Q: What does DFT (PBEsol) give for TlTmTe$_{2}$ (R$\bar{3}$m, No. 166)?
A: The ΔE(f → empty bands) in the Hubbard-I limit is 6.1 eV.

Task: estimate the DFT (PBEsol) result for Er2O2Se (P-3m1).
Answer: ΔE(f → empty bands) in the Hubbard-I limit 6.4 eV

Q: What does DFT (PBEsol) give for NpTi2O6 (C2/m)?
A: The ΔE(f → empty bands) in the Hubbard-I limit is 6.5 eV.

Q: What does DFT (PBEsol) give for Pa$_{3}$Sb$_{4}$ (I$\bar{4}$3d, No. 220)?
A: The ΔE(f → empty bands) in the Hubbard-I limit is 1.8 eV.

Q: What does DFT (PBEsol) give for Gd$_{3}$AlO$_{6}$ (Cmc2$_{1}$, No. 36)?
A: The ΔE(f → empty bands) in the Hubbard-I limit is 9.2 eV.

Task: estimate the DFT (PBEsol) result for YbSn (P4/mmm).
Answer: ΔE(f → empty bands) in the Hubbard-I limit 0.4 eV